Calculated properties

rhombohedral BTO; rSCAN; energy relative to the P4mm phase 0.07 meV atom⁻¹
Ba2ZrTiO6 (Fm-3m, #225); LDA (remark: doubtful: it includes the strain energy of another functional's geometry); energy relative to the P4mm phase -6.01 meV atom⁻¹